Task: estimate the DFT (PBEsol) result for intermetallic MgTi2Zr (P4mm).
Answer: softest optical mode frequency at q = 0 (negative if unstable) 120.6 1/cm, phonon-limited basal-plane resistivity at 300 K 54.93 micro-ohm cm, phonon-limited electrical resistivity ρc at 300 K 68.15 micro-ohm cm, electron-phonon interaction constant lambda 0.491 and mean free path le of conduction electrons at 300 K 3.845 nm

Task: estimate the RPA@r²SCAN result for intermetallic MgLaYAl (F-43m).
Answer: formation enthalpy -0.32 eV atom⁻¹

Task: estimate the DFT (PBEsol) result for LaAlWO6 (lanthanum aluminum tungsten oxide) (P312).
Answer: K0 149 GPa

Q: What does RPA@r²SCAN give for Sr2PdPtH8 (C2/m)?
A: The enthalpy of mixing ΔH_mix from the Immm end members SrPtH4 and SrPdH4 is 1.797 meV atom⁻¹.

Q: What does PBEsol+SOC give for intermetallic TaAu2 (P6/mmm)?
A: The K0 is 222 GPa.

Task: estimate the B3LYP result for In2AlP3 (Imm2).
Answer: calculated minimum direct band gap 2.426 eV

Q: What does rev-vdW-DF2 give for intermetallic Sc2ZrZn (P4/mmm)?
A: The volume is 20.9 A^3/atom.

Task: estimate the r²SCAN+D3(BJ) result for CuLiNaPS4 (I-4).
Answer: volume 19.0 A^3/atom

Q: What does hybrid DFT (HSE06) give for Pb3Hf2O7 (I4/mmm)?
A: The calculated minimum direct band gap is 3.054 eV.

Q: What does HSE03 give for KHSe (R3m)?
A: The electron band mass is 0.34 mₑ.

Task: estimate the DFT (PBEsol) result for In2NbVO8 (indium niobium vanadium oxide) (P2) (remark: doubtful).
Answer: hole effective mass mh* harmonically averaged over directions 1.270 mₑ

Task: estimate the DFT (r2SCAN) result for VPd2Ag (P4/mmm).
Answer: C13 130.6 GPa, C33 217.1 GPa, C44 73.63 GPa, Poisson's ratio from the Hill-averaged bulk and shear moduli 0.342, longitudinal wave speed cL in a polycrystal 4.838 km/s and aggregate shear-wave velocity VS 2.369 km/s

Task: estimate the hybrid DFT (HSE06) result for intermetallic Mo3Au2 (I4/mmm).
Answer: K0 191 GPa

Task: estimate the MACE-MPA-0 (machine-learned potential) result for intermetallic KRb3Li2Bi2 (Pm).
Answer: formation enthalpy -0.39 eV atom⁻¹

Task: estimate the hybrid DFT (HSE06) result for In2CuAg (Pm).
Answer: softest optical mode frequency at q = 0 (negative if unstable) 44.39 1/cm

Q: What does r²SCAN+D3(BJ) give for Mo3WSSe7 (P3m1) (at a pressure of 1.5 GPa)?
A: The softest optical mode frequency at q = 0 (negative if unstable) is 20.81 1/cm.

Task: estimate the DFT (PBEsol) result for Bi3YO4Se2 (Amm2) (biaxially strained by +1% in the (001) plane).
Answer: E(ε) − E(0) 2.311 meV atom⁻¹ and average in-plane normal stress (+ tensile, − compressive) 2.038 GPa

Task: estimate the PET-OMat-S (machine-learned potential) result for intermetallic AgPdGa (P-6m2).
Answer: G_VRH 34.65 GPa, E_VRH 94.04 GPa, C11 181.6 GPa, C12 113.9 GPa, C13 79.50 GPa and C33 119.9 GPa

Q: What does DFT (r2SCAN) give for intermetallic V3Nb3Pt2 (Pmm2)?
A: The volume is 15.6 A^3/atom.

Q: What does BLYP give for intermetallic Pt3Au2 (R-3m)?
A: The DOS within ~0.2 eV of EF is 0.985 states/eV per atom.

Experimentally, unstrained FeCo (CuZn type, Pm-3m) has an ordered moment of 3 μB (for Fe, ordered state).
Q: What does DFT (PBEsol) give for alpha′-FeCo (biaxially strained by -2% in the (111) plane)?
A: The DOS within ~0.2 eV of EF is 0.805 states/eV per atom, the mean Fermi speed is 3.615 10⁵ m/s, the spin polarisation of the electronic states near the Fermi level is -61.32 %, the highest spin moment of any atom is 2.743 μB, the E(ε) − E(0) is 14.05 meV atom⁻¹ and the average in-plane normal stress (+ tensile, − compressive) is -10.33 GPa.

Task: estimate the DFT (PBEsol) result for CaBr3 (calcium bromide) (P-1) (keeping the SrBr3 lattice) (remark: without LO-TO splitting).
Answer: highest phonon wavenumber at q = 0 (without LO–TO splitting) 208 1/cm

Task: estimate the hybrid DFT (HSE06) result for intermetallic Mo4Rh (R-3m).
Answer: DOS within ~0.2 eV of EF 0.805 states/eV per atom

Q: What does r²SCAN+D3(BJ)-ATM give for MgAs2 (magnesium arsenide) (Pna2_1)?
A: The mean electronic dielectric constant ε∞ is 7.823 and the directionally averaged long-wavelength refractive index is 2.797.